Simulation summary

Task: estimate the GGA-PBEsol result for the neutral point defect V_S in monoclinic Ba4Bi2S [No. 12] (supercell size: 28 atoms) (remark: doubtful: the moment doesn't fit the electron count, so bands are partly filled on this k-mesh).
Answer: net spin magnetization integrated over the cell 1.665 Bohr magnetons and maximum site-projected spin moment 0.050 Bohr magnetons